Calculated properties

Compound & Symmetry & Case & measured & Functional & Remark & Result \\
\hline
AlNbN$_2$Br$_2$ & Pm & two-dimensional crystal, 1 ML & - & LDA & doubtful: it includes the strain energy of another functional's geometry & formation energy -1.1 eV/atom \\
cubic scandium mononitride & - & (001) slab, slab thickness = 6.8 Å & - & rev-vdW-DF2 & - & surface energy 1.5 J/m2 \\
ordered AlP$_{0.25}$As$_{0.75}$ & Amm2 & - & - & PW91 & - & mean electron effective mass 0.31 m_e \\
TiMo3S8 & P-6m2 & - & - & LDA & - & density of states within about 0.4 eV of the Fermi level 0.138 states/eV per atom \\
ordered InTe$_{0.5}$S$_{0.5}$ & Pmn2$_1$ & (100) slab, slab thickness = 4.3 Å & - & PBEsol & - & electron affinity 4.3 eV \\
Ba$_2$SrCa$_3$Hg$_4$ & Pm & - & - & PBEsol & - & volume 34 Å³/atom \\
CdCuGe & Ima2 & (010) slab, slab thickness = 9.5 Å & - & PBEsol & - & mean distance to the nearest neighbour 2.529 Å; distance between the film's outermost nuclei 8.222 Å; shortest distance between two atoms 2.410 Å \\
ordered Mg$_{0.5}$Zn$_{0.5}$O & R$\bar{3}$m & N substitutional on O, +2.4% biaxial strain in the (0001) plane (cubic {111}), 1 in 14 substituted & - & r2SCAN & doubtful: it includes the strain energy of another functional's geometry & substitution energy 5.2 eV \\
ordered Al$_{0.25}$Ga$_{0.75}$N & P$\bar{4}$3m & - & - & SevenNet-l3i5+D3(BJ) (machine-learned potential) & - & volume 11 Å³/atom \\
Bi2Sb2STe5 & Pm & - & - & LDA & doubtful: it includes the strain energy of another functional's geometry & formation energy -0.2 eV/atom \\
Al$_4$B$_4$AsP$_5$Sb$_2$ & P1 & - & - & PBEsol & - & mean distance from P to its nearest neighbour 2.004 Å \\
Ge$_2$Sn$_3$SiN$_8$ & Pm & - & - & HSE06@PBE & - & calculated band gap 2.3 eV \\
beta-silver aluminum oxide & - & (010) slab, slab thickness = 3.4 Å & - & r2SCAN & - & surface energy 1.5 J/m2 \\
Pb$_3$Ti$_2$SnO$_9$ & P4mm & neutral missing Ti atom (site 2 of 2), 30 atoms per supercell & - & PBEsol & doubtful: the moment doesn't fit the electron count, so bands are partly filled on this k-mesh & calculated widest gap near the Fermi level 1.552 eV; calculated gap between filled and empty levels 0.000 eV \\
Al$_4$SbAs$_2$P & P$\bar{4}$2m & - & - & PBEsol+D3(BJ) & - & mean electron effective mass 0.15 m_e \\
Hf$_3$TiC$_2$N$_2$ & R3m & - & - & PBE & doubtful: it includes the strain energy of another functional's geometry & formation energy -1.4 eV/atom \\
Ag (elemental silver) & - & (111) slab, slab thickness = 21.1 Å & work function 4.6 eV (single crystal, (111) face, UPS secondary electron cutoff) & r2SCAN+SOC & - & work function 4.4 eV \\
CoAl & P213 & neutral Al-on-Co antisite, 32-atom cell & - & r2SCAN & - & density of states within about 0.4 eV of the Fermi level 0.589 states/eV per atom; spin polarisation near the Fermi level -38.36 %; largest spin moment on one atom 1.063 μB \\
bcc Fe & Im-3m & (001) surface, 9.9 Å film & Fe (bcc, Im-3m): mean surface energy 2.1 J/m² & r2SCAN+rVV10 & doubtful: it includes the strain energy of another functional's geometry & surface energy 2.6 J/m2 \\
ordered GaTe$_{0.5}$Se$_{0.5}$ & R3m & two-dimensional crystal, 1 ML & - & PET-OMat-S+D3(BJ) (machine-learned potential) & - & cleavage energy 0.3 J/m2 \\
CrMnO$_4$ & Cmmm & neutral missing Cr atom, 24 atoms per supercell & - & PBEsol & - & density of states within about 0.4 eV of the Fermi level 0.416 states/eV per atom; spin polarisation near the Fermi level -23.14 %; net spin moment of the cell 8.171 μB; largest spin moment on one atom 2.329 μB \\
TaNb$_2$CN$_2$ & Immm & neutral missing Nb atom, 30 atoms per supercell & - & optB88-vdW & - & density of states within about 0.4 eV of the Fermi level 0.366 states/eV per atom \\
CoPtSi$_4$ & R$\bar{3}$m & Ni substitutional on Co, 1/4 substitution & - & PBE & - & density of states within about 0.4 eV of the Fermi level 0.198 states/eV per atom \\
CaCd$_3$ & Pm$\bar{3}$m & (111) slab, slab thickness = 10.5 Å & - & revPBE & - & work function 2.8 eV \\
W$_2$MoGeSi$_5$ & Cm & neutral Mo-on-W antisite (next to 3 Ge and 7 Si), 27-atom cell, μ$_i$ = μ$_i$(pure element) & - & PBEsol & - & formation energy -0.5 eV \\
PtAg$_3$ & Pm$\bar{3}$m & (111) slab, slab thickness = 9.3 Å & - & PBEsol & - & work function 4.9 eV \\
In$_3$GaSe$_3$S$_3$ & P1 & - & - & rVV10 & doubtful & density of states within about 0.4 eV of the Fermi level 0.034 states/eV per atom \\
InSe (indium(II) selenide) & - & Ge substitutional on In in a sheet, 1/24 substitution & - & HSE06+D3(BJ) & doubtful & net spin moment of the cell 1 μB \\
HfZrGeSiO8 & I-4 & - & - & PBE & - & hole mass (harmonic mean over directions) 1.552 m_e; energy of mixing from Zr2GeSiO8 and Hf2GeSiO8 in the I-4 structure -0.135 meV/atom \\
Sn$_2$Ge$_2$TeSe$_3$ & - & two-dimensional crystal & - & PBEsol & doubtful & electron affinity 3.4 eV \\
VCrP$_2$Se$_8$ & C2 & - & - & r2SCAN+rVV10 & - & lattice constant a 11.51 Å; lattice constant b 7.692 Å; lattice constant c 6.439 Å; density 4.643 g/cm³; mean distance to the nearest neighbour 2.264 Å; β of the conventional cell 91.42 ° \\
Cu$_2$TlTe$_2$ & I4/mmm & (100) slab, slab thickness = 5.9 Å & - & PBE & doubtful: it includes the strain energy of another functional's geometry & surface energy 0.2 J/m2 \\